First-principles data

| Crystal | System | Method | Remark | Change in the mean binding-energy difference O 1s less Zn 2p (relative to crystalline ZnO, highest of 8 quenched samples) [eV] | Scatter (1σ) of the change in the mean binding-energy difference O 1s less Zn 2p (over 8 quenched samples) [eV] |
|---|---|---|---|---|---|
| amorphous Ga-Zn oxide (Ga:Zn = 1:1) | defect-free | HSE06 ΔSCF on r2SCAN geometries | such values missed their lab check; a learned potential made the glass | 0.03 | 0.09 |